At the DFT-r2SCAN level, Mn at the coincidence interface of Ru(0001) with Si-terminated 3C-SiC(111) (one solute atom per 0.76 nm², matched at 4:3 surface cells, rotated by 30°, SiC strained by 1.4% and 1.4%) (remark: this method missed its lab check; an idealized interface, with no sites tried inside the SiC; includes a transfer of charge that parted faces wouldn't have) shows a solute-induced change in the work of separation per solute atom in the Rice-Wang model, solute on the SiC side after fracture (negative = embrittling) of 0.42 eV and a change in ideal work of separation per unit area on solute segregation, solute remaining on the SiC surface of 0.09 J/m².
At the DFT-PBEsol level, Zr-doped Σ11 (332)[1-10] symmetric tilt grain boundary in bcc Mo (one solute atom per 0.93 nm²) (remark: only its sign in r2SCAN was checked against measurements) shows a solute-induced change in the work of separation per solute atom in the Rice-Wang model, solute staying where cleavage leaves it (negative = embrittling) of -0.09 eV.
At the DFT-r2SCAN level, interstitial O at the coincidence interface of B20 CoSi(001) with N-terminated TiN(111) (one solute atom per 1.15 nm², matched at 6:15 surface cells, rotated by 0°, TiN strained by 1.5% and -2.4%) (remark: this method missed its lab check; an idealized interface, with no sites tried inside the TiN; may not be fully relaxed; the host has moments that may be an artifact; the interface was relaxed in a higher electronic state) shows a solute-induced change in the work of separation per solute atom in the Rice-Wang model, solute on the TiN side after fracture (negative = embrittling) of 1.38 eV and a change in ideal work of separation per unit area on solute segregation, solute remaining on the TiN surface of 0.19 J/m².
According to DFT-PBEsol, S at the Ru/TiN coincidence phase boundary, (0001) plane of Ru against the Ti-terminated (111) plane of TiN (one solute atom per 1.01 nm², matched at 16:13 surface cells, rotated by 13.9°, TiN strained by 0.3% and 0.3%) (remark: the same calculation in r2SCAN missed its lab check; an idealized interface, with no sites tried inside the TiN; the conductor would break within itself first) has a free-surface minus interface segregation energy per solute atom (Rice-Wang, negative = embrittling), with the solute on the Ru fracture surface of -2.68 eV.
At the DFT-r2SCAN level, the fcc Cu Σ13 (431)[-111] symmetric tilt grain boundary containing Co (one solute atom per 0.98 nm²) (remark: only its sign was checked against measurements) shows a solute-induced change in the work of separation per solute atom in the Rice-Wang model, solute staying where cleavage leaves it (negative = embrittling) of 0.23 eV and a W_sep(segregated) − W_sep(clean), as-cleaved solute position of 0.04 J/m².
At the DFT-PBEsol level, Cl segregant at the Ti-terminated Ir(111)/TiN(111) coincidence interface (one solute atom per 1.02 nm², matched at 16:13 surface cells, rotated by 13.9°, TiN strained by 0.8% and 0.8%) (remark: the same calculation in r2SCAN missed its lab check; an idealized interface, with no sites tried inside the TiN; the conductor would break within itself first) shows a solute-induced change in the work of separation per solute atom in the Rice-Wang model, solute on the TiN side after fracture (negative = embrittling) of -6.46 eV.
At the DFT-PBEsol level, interstitial H at the coincidence interface of B20 CoSi(001) with bcc Ta(110) (one solute atom per 1.15 nm², matched at 6:15 surface cells, rotated by 1°, Ta strained by 2.7% and -3.2%) (remark: the same calculation in r2SCAN missed its lab check; an idealized interface, with no sites tried inside the Ta; the interface was relaxed in a higher electronic state; the conductor would break within itself first) shows a solute-induced change in the work of separation per solute atom in the Rice-Wang model, solute on the CoSi side after fracture (negative = embrittling) of 0.24 eV.
According to DFT-PBEsol, W at the coincidence interface between Ru(0001) and β-Si3N4(0001) (one solute atom per 1.58 nm², matched at 25:3 surface cells, rotated by 30°, Si3N4 strained by 2.6% and 2.6%) (remark: the same calculation in r2SCAN missed its lab check; an idealized interface, with no sites tried inside the Si3N4; includes a transfer of charge that parted faces wouldn't have) has a solute-induced change in the work of separation per solute atom in the Rice-Wang model, solute on the Si3N4 side after fracture (negative = embrittling) of 2.94 eV.
At the DFT-PBEsol level, Zn at the coincidence interface of Cu(111) with Si-terminated 3C-SiC(111) (one solute atom per 0.72 nm², matched at 13:9 surface cells, rotated by 13.9°, SiC strained by -1.4% and -1.4%) (remark: the same calculation in r2SCAN missed its lab check; an idealized interface, with no sites tried inside the SiC; the conductor would break within itself first) shows a free-surface minus interface segregation energy per solute atom (Rice-Wang, negative = embrittling), with the solute on the Cu fracture surface of -0.25 eV.
According to DFT-PBEsol, Ru at the coincidence interface of Cu(111) with O-terminated α-quartz SiO2(0001) (one solute atom per 0.66 nm², matched at 4:1 surface cells, rotated by 0°, SiO2 strained by 2.8% and 2.8%) (remark: the same calculation in r2SCAN missed its lab check; an idealized interface, with no sites tried inside the SiO2; the conductor would break within itself first; the bare oxygen-rich face may have a lower form) has a free-surface minus interface segregation energy per solute atom (Rice-Wang, negative = embrittling), with the solute on the Cu fracture surface of -0.30 eV.
At the DFT-r2SCAN level, NiSi (MnP prototype), (011) twin boundary, H interstitial (one solute atom per 0.66 nm²) (remark: not checked against measurements) shows a Δ(2γ_int) per solute atom in the Rice-Wang model, solute at its most stable site on either fracture surface (negative = embrittling) of -1.70 eV, a change in work of separation per unit area (solute at its most stable site on either fracture surface) of -0.41 J/m² and a solute segregation energy to the free surface of NiSi, interstitial bulk reference, most favourable site on either fracture surface (negative favours segregation) of -1.82 eV.
According to RPBE, interstitial H at the metastable form of the coincidence interface of Si-terminated NiSi2(111) with N-terminated TiN(111) (one solute atom per 0.88 nm², matched at 7:12 surface cells, rotated by 10.9°, TiN strained by -2.8% and -2.8%) (remark: the same calculation in r2SCAN missed its lab check; an idealized interface, with no sites tried inside the TiN; the clean interface may be only metastable; the conductor would break within itself first; the fracture surfaces are metastable) has a solute-induced change in the work of separation per solute atom in the Rice-Wang model, solute on the NiSi2 side after fracture (negative = embrittling) of -0.26 eV.
At the DFT-PBEsol level, Ru-site Cu at the [1-10] symmetric tilt Σ3 (111) grain boundary in CsCl-type RuAl (one solute atom per 0.62 nm²) (remark: not checked against measurements; the fracture surfaces are metastable) shows a Δ(2γ_int) per solute atom in the Rice-Wang model, solute at its most stable site on either fracture surface (negative = embrittling) of -1.65 eV.
At the RPBE level, substitutional S on Ni sites at the NiAl(110)/O-terminated α-quartz SiO2(0001) coincidence interface (one solute atom per 1.74 nm², matched at 15:8 surface cells, rotated by 30°, SiO2 strained by 2.9% and 0.8%) (remark: the same calculation in r2SCAN missed its lab check; an idealized interface, with no sites tried inside the SiO2; the partner has distorted; a lower, rearranged form isn't counted; the conductor would break within itself first; the fracture surfaces are metastable; the bare oxygen-rich face may have a lower form) shows a solute-induced change in the work of separation per solute atom in the Rice-Wang model, solute on the NiAl side after fracture (negative = embrittling) of -0.91 eV.
According to r²SCAN+rVV10, Cl substituting for Cu at the coincidence interface of Al-terminated θ-CuAl2(001) with two sheets of graphene (one solute atom per 1.08 nm², matched at 3:20 surface cells, rotated by 15°, graphene strained by 3.5% and -0.4%) (remark: the same calculation in r2SCAN missed its lab check; an idealized interface, with no sites tried inside the graphene) has a solute-induced change in the work of separation per solute atom in the Rice-Wang model, solute on the CuAl2 side after fracture (negative = embrittling) of -0.61 eV and a change in ideal work of separation per unit area on solute segregation, solute remaining on the CuAl2 surface of -0.09 J/m².
According to DFT-PBEsol, boron interstitial at the coincident-site interface joining NiAl(110) to the Ta-terminated WC-type TaN(0001) face (one solute atom per 1.51 nm², matched at 13:20 surface cells, rotated by 16.1°, TaN strained by 1.5% and -0.6%) (remark: the same calculation in r2SCAN missed its lab check; an idealized interface, with no sites tried inside the TaN; the conductor would break within itself first) has a solute-induced change in the work of separation per solute atom in the Rice-Wang model, solute on the NiAl side after fracture (negative = embrittling) of 1.11 eV.
According to DFT-PBEsol, interstitial F at the Σ3 (112)[1-10] symmetric tilt grain boundary in fluorite CoSi2 (one solute atom per 1.04 nm²) (remark: not checked against measurements; the fracture surfaces are metastable) has a Δ(2γ_int) per solute atom in the Rice-Wang model, solute at its most stable site on either fracture surface (negative = embrittling) of -2.16 eV.
According to RPBE, H-doped Σ3 (112)[1-10] symmetric tilt grain boundary in bcc W (one solute atom per 0.74 nm²) (remark: only its sign in r2SCAN was checked against measurements) has a Δ(2γ_int) per solute atom in the Rice-Wang model, solute at its most stable site on either fracture surface (negative = embrittling) of -1.31 eV.
According to DFT-PBEsol, interstitial H at the metastable form of the coincidence interface of tetragonal MoSi2(110) with O-terminated α-quartz SiO2(0001) (one solute atom per 1.59 nm², matched at 9:7 surface cells, rotated by 19°, SiO2 strained by 4.4% and 4%) (remark: the same calculation in r2SCAN missed its lab check; an idealized interface, with no sites tried inside the SiO2; the partner has distorted; the clean interface may be only metastable; the fracture surfaces are metastable; the conductor would break within itself first; the bare oxygen-rich face may have a lower form) has a solute-induced change in the work of separation per solute atom in the Rice-Wang model, solute on the MoSi2 side after fracture (negative = embrittling) of -0.08 eV.
At the RPBE level, interstitial H at the Al3Sc(111)/Ru(0001) coincidence interface (one solute atom per 0.87 nm², matched at 3:13 surface cells, rotated by 16.1°, Ru strained by 2.7% and 2.7%) (remark: the same calculation in r2SCAN missed its lab check; an idealized interface, with no sites tried inside the Ru; the conductor would break within itself first) shows a free-surface minus interface segregation energy per solute atom (Rice-Wang, negative = embrittling), with the solute on the Ru fracture surface of -0.70 eV.
At the DFT-PBEsol level, Cl on Al sites at the (211) twin boundary in θ-CuAl2 (one solute atom per 0.74 nm²) (remark: not checked against measurements) shows a solute-induced change in the work of separation per solute atom in the Rice-Wang model, solute staying where cleavage leaves it (negative = embrittling) of -1.52 eV.
At the rev-vdW-DF2 level, Mn at the coherent interface of Cu(111) with two sheets of h-BN (one solute atom per 0.66 nm², matched at 1:1 surface cells, rotated by 0°, BN strained by 0.7% and 0.7%) (remark: the same calculation in r2SCAN missed its lab check; an idealized interface, with no sites tried inside the BN; includes a transfer of charge that parted faces wouldn't have) shows a solute-induced change in the work of separation per solute atom in the Rice-Wang model, solute on the BN side after fracture (negative = embrittling) of 3.22 eV.
At the RPBE level, fcc Rh Σ11 (113)[1-10] symmetric tilt grain boundary containing O solute (one solute atom per 0.84 nm²) (remark: only its sign in r2SCAN was checked against measurements) shows a Δ(2γ_int) per solute atom in the Rice-Wang model, solute at its most stable site on either fracture surface (negative = embrittling) of -2.91 eV.
At the DFT-r2SCAN level, Ti at the Cu(111)/TaN(0001) coincidence interface with N-terminated WC-type TaN (one solute atom per 0.66 nm², matched at 4:3 surface cells, rotated by 30°, TaN strained by -0.6% and -0.6%) (remark: this method missed its lab check; an idealized interface, with no sites tried inside the TaN; the two sides sheared, so it depends on the coverage; the fracture surfaces are metastable) shows a solute-induced change in the work of separation per solute atom in the Rice-Wang model, solute on the TaN side after fracture (negative = embrittling) of -1.07 eV and a change in ideal work of separation per unit area on solute segregation, solute remaining on the TaN surface of -0.26 J/m².